DFT results

Within r²SCAN, Cu3 Ni1 O4 (Fmmm) is found to have a density of states within about 0.4 eV of the Fermi level of 0.227 states/eV per atom, a spin polarisation near the Fermi level of -0.05 %, a largest spin moment on one atom of 0.642 μB and an energy of mixing from CuO and NiO in the P42/mmc structure of -35.95 meV/atom.
Substitutional copper on the iron site (Cu_Fe) in B2 Fe3 Zr1 (P6/mmm) (site fraction 1/18) was studied in r²SCAN, where its density of states within about 0.4 eV of the Fermi level equals 0.616 states/eV per atom, its spin polarisation near the Fermi level equals -37.39 %, its net spin moment of the cell equals 19.1 μB and its largest spin moment on one atom equals 1.675 μB.
Cu5 Pt2 Zn1 (Pbam) was studied in HSE12s, where its density of states within about 0.4 eV of the Fermi level equals 0.162 states/eV per atom.
P3 Sb1 (R3m) was studied in r²SCAN+D3(BJ), where its density of states within about 0.4 eV of the Fermi level equals 0.189 states/eV per atom.
A neutral tellurium-on-gallium antisite defect (Te_Ga) (site 1 of 2) in Ga3 In5 Te8 (I4/mmm) (calculated in a cell of 32 atoms) was studied in r²SCAN, where its density of states within about 0.4 eV of the Fermi level equals 0.380 states/eV per atom.
Within vdW-DF2, substitutional hafnium on the strontium site (Hf_Sr) (11-fold site) in Bi2 Pt1 Sr6 (P-62m) (site fraction 1/18) is found to have a density of states within about 0.4 eV of the Fermi level of 0.634 states/eV per atom.
Within r²SCAN+rVV10, Ag6 Al1 Mg1 (P-6m2) (remark: doubtful) is found to have a density of states within about 0.4 eV of the Fermi level of 0.296 states/eV per atom.
Within r²SCAN, a neutral vacancy on the lanthanum sublattice (V_La) (site 1 of 2) in La1 Mg1 Sn1 (P63/mmc) (calculated in a cell of 36 atoms) is found to have a density of states within about 0.4 eV of the Fermi level of 0.542 states/eV per atom.
A neutral Si vacancy (3-fold site) in Zr3Ni2Si4 (C2/m) (27-atom cell) was studied in r²SCAN, where its density of states within about 0.4 eV of the Fermi level equals 0.476 states/eV per atom.
Within r²SCAN+SOC, a neutral vacancy on the copper sublattice (V_Cu) (site 1 of 2) in Cu3 Sb1 Te4 (I-42m) (calculated in a cell of 40 atoms) is found to have a density of states within about 0.4 eV of the Fermi level of 0.343 states/eV per atom.
Substitutional oxygen on the carbon site (O_C) in C1 N2 Zr3 (P-6m2) (site fraction 1/6) was studied in HSE06, where its density of states within about 0.4 eV of the Fermi level equals 0.216 states/eV per atom.
Within r²SCAN, substitutional iridium on the copper site (Ir_Cu) (site 2 of 2) in famatinite-type Cu3AsSe4 (site fraction 1/12) is found to have a density of states within about 0.4 eV of the Fermi level of 0.380 states/eV per atom.